{"formula": "Si(111) whose top-layer Si atoms each carry one F", "case": "etch step (*Si)2SiF2 + HF(g) → (*Si)SiF3 + *SiH (HF breaking the Si-Si back bond; once the site has reacted with 1 F2), 1.15 nm² surface cell", "xc": "HSE06-D3(BJ)//r2SCAN+rVV10", "remark": "r2SCAN+rVV10 missed its lab check on barriers; an adsorbed atom starts beneath the surface; other bonds change too", "activation barrier in the reverse direction [eV]": 2.21}
{"formula": "oxygen vacancy near the a-SiO₂/a-InGaZnO₄ interface", "case": "3.1 Å into the amorphous InGaZnO4 from interface 2, total charge +1, reaction: H in the O vacancy → the vacancy + H on a nearby anion", "xc": "HSE", "remark": "one path at one site in one model; the products have a lower arrangement; not checked against measurements", "energy of the transition state relative to the final state [eV]": 0.66, "ΔE_rxn [eV]": 0.35}
{"formula": "an N dangling bond (backed by two Si and one Ga) near the interface of Si3N4 on the polar faces of Al0.25Ga0.75N", "case": "1.1 Å into the amorphous Si3N4 from interface 1, the metal face, (0001), of Al0.25Ga0.75N against Si3N4, total charge 0, reaction: N-H + H′2 → N-H′ + HH′", "xc": "r²SCAN", "remark": "one path at one site in one model; an end point may not be fully relaxed; more than one step, with one saddle converged; not checked against measurements", "energy of the transition state relative to the final state [eV]": 1.83}
{"formula": "otherwise H-covered GaN(000-1)", "case": "reaction CH3* + H* → CH4(g) (recombinative desorption) at two neighbouring top atoms (N-CH3 and N-H), H on three top atoms in four, 1.05 nm² cell", "xc": "rev-vdW-DF2//r2SCAN+rVV10", "remark": "r2SCAN+rVV10 missed its lab check on barriers; a higher saddle may lie on the way; a spin crossing wasn't calculated; its electronic state is in doubt; the saddle covers only part of the step", "backward barrier from the adsorbed products [eV]": 0.34}
{"formula": "oxygen vacancy near the a-HfO₂/a-In₃GaZn₂O₈ interface", "case": "5.1 Å into the amorphous HfO2 from interface 1, total charge +2, reaction: H in the O vacancy + H on a nearby anion → the vacancy + H2", "xc": "r²SCAN", "remark": "one path at one site in one model; not checked against measurements", "energy of the transition state relative to the final state [eV]": 0.55}
{"formula": "near-interface Si dangling bond backed by three C, SiO₂ on 4H-SiC(11̄00)", "case": "0.3 Å into the 4H-SiC from interface 2, total charge 0, reaction: Si• + H2 → Si-H + H", "xc": "RPBE", "remark": "one path at one site in one model; the end was held apart, and is no minimum; a doubtful saddle; no saddle lies above both ends; the same calculation in HSE06 missed its lab check", "energy of the transition state relative to the final state [eV]": 0.00}
{"formula": "fluorinated anatase TiO2(101), with 5.2 terminal F and 5.2 bridging F per nm²", "case": "etch step *TiF2 + HF(g) → *TiF2-F + H (on 1 F) (HF splitting its H-F bond), 1.16 nm² surface cell", "xc": "r2SCAN+rVV10", "remark": "not checked against measurements; other bonds change too; the product isn't quite the equation's", "backward activation energy Ea,b [eV]": 0.69}
{"formula": "Ga dangling bond with two As and one O back-bond near the Al₂O₃/cation-terminated In₀.₅Ga₀.₅As(001) interface", "case": "0.5 Å into the In0.5Ga0.5As from interface 2, the lower cation-terminated (001) face of In0.5Ga0.5As against Al2O3, total charge 0, reaction: Ga-H + H′2 → Ga-H′ + HH′", "xc": "r²SCAN", "remark": "one path at one site in one model; not checked against measurements", "energy of the transition state relative to the final state [eV]": 0.72}
{"formula": "O vacancy near the interface of SiO₂ on Si₀.₅Ge₀.₅(001) strained to Si", "case": "0.9 Å into the Si0.5Ge0.5 from interface 1, total charge 0, reaction: Si-Si + H2 → Si-H + H-Si", "xc": "r²SCAN", "remark": "one path at one site in one model; not checked against measurements", "energy of the transition state relative to the final state [eV]": 2.05}
{"formula": "amorphous SiO2 with 4.1 OH per nm²", "case": "etch step (*O)3Si(OH) + HCl(g) + H2O(g) → (*O)3SiCl + H2O(g) + H2O(g) (HCl replacing OH, with H2O as the proton's relay), at a site where one Si atom starts bonded to O at 1.59, O at 1.61, O at 1.64, O at 1.65 Å, 1.45 nm² cell", "xc": "ωB97M-V//r2SCAN+rVV10 with a CCSD(T) cluster correction", "remark": "r2SCAN+rVV10 missed its lab check on barriers; a higher saddle may lie on the way; one patch of a glass that a learned potential made; one site of one small amorphous model; the saddle covers only a later part of the step; the saddle covers only part of the step; the surface is metastable, as it has a lower form", "backward barrier from the adsorbed product state [eV]": 0.47}
{"formula": "(100)-(2×1) Si₀.₅Ge₀.₅ with one Cl on each dimer atom", "case": "etch step (*Ge)(*Si)SiCl2 + HCl(g) → (*Si)SiCl3 + *GeH (HCl breaking the Si-Ge back bond; once the site has reacted with 1 HCl), 1.22 nm² surface cell", "xc": "rev-vdW-DF2//r2SCAN+rVV10", "remark": "r2SCAN+rVV10 missed its lab check on barriers; includes the strain of a crowded layer; one random arrangement of the alloy; other bonds change too", "activation barrier in the reverse direction [eV]": 0.71}
{"formula": "H-covered 4H-SiC(0001̄) with bilayer steps, apart from the reacting sites", "case": "reaction GeH4(g) → GeH3* + H* (dissociative adsorption) at two neighbouring atoms of a step's edge (bare Si and bare Si), 2.62 nm² surface cell", "xc": "RPBE//r2SCAN+rVV10", "remark": "r2SCAN+rVV10 missed its lab check on barriers; a barrierless path may exist; a spin crossing wasn't calculated; its electronic state is in doubt", "ΔE‡_rev [eV]": 2.61}
{"formula": "bare rutile SnO2(110)", "case": "reaction SiMe3(NMe2) → SiMe3* + NMe2* (dissociative adsorption), 1.29 nm² cell", "xc": "RPBE//r2SCAN+rVV10", "remark": "r2SCAN+rVV10 missed its lab check on barriers; a spin crossing wasn't calculated; charge probably enters the slab's conduction band, so it's sensitive to the k-mesh and method; sensitive to the slab's thickness; the path was followed in a higher electronic state", "ΔE‡_rev [eV]": 2.01}
{"formula": "threefold-coordinated Si atom bonded to two Si and one O, close to the interface of HfO₂/SiO₂ on Si(001)", "case": "0.6 Å into the Si from interface 1, the upper (001) face of Si against SiO2, total charge 0, reaction: Si-H + H2O → Si-OH + H2", "xc": "r²SCAN", "remark": "one path at one site in one model; the products have a lower arrangement; not checked against measurements", "energy of the transition state relative to the final state [eV]": 1.44, "ΔE_rxn [eV]": 1.83}
{"formula": "Ru(0001) with its terrace covered by 1.0 F per nm²", "case": "etch step *RuO + *F → RuOF(g) (the Ru is an adatom, and takes F from the terrace), 1.01 nm² surface cell", "xc": "r2SCAN+rVV10", "remark": "not checked against measurements; a higher saddle may lie on the way; a structure isn't fully relaxed; the saddle may be that of another motion", "backward barrier from the adsorbed product state [eV]": 0.70}
{"formula": "fluorine-terminated m-HfO₂(1̄11) with a F surface density of 18.3 nm⁻²", "case": "ligand transfer F* + BCl3 → Cl* + BFCl2, which hands Cl to a top Hf atom (originally bonded to 5 F and 3 O; already with 2 Cl in place of as many F; already 2.8 Å from its original site), 1.31 nm² surface cell", "xc": "r2SCAN+rVV10", "remark": "this method missed its lab check on barriers; a higher saddle may lie on the way; other bonds change too; the saddle covers only part of the step; the starting surface has a lower form; the surface is metastable, as it has a lower form", "backward barrier from the adsorbed product state [eV]": 0.81}
{"formula": "•N≡Si2Ga center near the Si₃N₄ interface with polar GaN surfaces", "case": "1.3 Å into the amorphous Si3N4 from interface 1, the Ga face, (0001), of GaN against Si3N4, total charge 0, reaction: N• + H2 → N-H + H", "xc": "HISS", "remark": "one path at one site in one model; the H2 is bound to the site; the released atom ends up bonded, not free; a doubtful saddle; no saddle lies above both ends; not checked against measurements", "energy of the transition state relative to the final state [eV]": 0.68}
{"formula": "SiO₂/Si(001) interface (model 3)", "case": "Si dangling bond (backed by three Si, a model of the Pb1 centre) near the interface, 1.0 Å into the Si from interface 1, total charge +1, reaction: Si-H → bare Si + H in a nearby bond", "xc": "r²SCAN", "remark": "one path at one site in one model; the same calculation in HSE06 missed its lab check", "energy of the transition state relative to the final state [eV]": 0.50}
{"formula": "bare Ge(100)-p(2×2), buckled-dimer reconstruction", "case": "reaction HfCl3* → HfCl2* + Cl* (further dissociation; following HfCl4 → HfCl3* + Cl*; the grafted Hf is bonded to two Ge of the surface), 1.28 nm² surface cell", "xc": "rev-vdW-DF2//r2SCAN+rVV10", "remark": "not checked against measurements; other bonds change too", "ΔE‡_rev [eV]": 1.10}
{"formula": "oxygen vacancy near the a-HfO₂/a-InGaZn₄O₇ interface", "case": "2.9 Å into the amorphous InGaZn4O7 from interface 2, total charge +2, reaction: H in the O vacancy + H on a nearby anion → the vacancy + H2", "xc": "r²SCAN", "remark": "one path at one site in one model; not checked against measurements", "energy of the transition state relative to the final state [eV]": 0.09}
{"formula": "oxygen vacancy near the a-Al₂O₃/a-In₃GaZn₂O₈ interface", "case": "0.6 Å into the amorphous In3GaZn2O8 from interface 2, total charge +1, reaction: H in the O vacancy → the vacancy + H on a nearby anion", "xc": "r²SCAN", "remark": "one path at one site in one model; the products have a lower arrangement; not checked against measurements", "energy of the transition state relative to the final state [eV]": 0.51, "ΔE_rxn [eV]": 1.00}
{"formula": "bare amorphous InGaZnO4", "case": "etch step *In + *OH + HCl(g) → *In-Cl + H2O(g) (HCl turning OH into H2O, with its Cl going to In; once the site has reacted with 1 HCl), 1.16 nm² cell", "xc": "r2SCAN+rVV10", "remark": "not checked against measurements; one patch of a glass that a learned potential made; other bonds change too; the reference surface relaxed to a lower form", "backward barrier from the adsorbed product state [eV]": 1.15, "max_(i<j) (Ej − Ei) along the reaction path, including desorption [eV]": 1.26}
{"formula": "an O vacancy near the interface of SiO2 on Si0.75Ge0.25(001) strained to Si", "case": "0.9 Å into the Si0.75Ge0.25 from interface 1, total charge 0, reaction: Si-Si + HF → Si-F + H-Si", "xc": "r²SCAN", "remark": "one path at one site in one model; not checked against measurements", "energy of the transition state relative to the final state [eV]": 2.40}
{"formula": "chlorinated α-Al₂O₃(0001) (terminal Cl: 5.1 nm⁻², bridging OH: 5.1 nm⁻²)", "case": "etch step *AlCl + HCl(g) → *AlCl-Cl + H (on 1 Cl) (HCl splitting its H-Cl bond), 1.37 nm² surface cell", "xc": "r2SCAN+rVV10", "remark": "not checked against measurements; other bonds change too; the product isn't quite the equation's", "backward activation energy Ea,b [eV]": 0.55}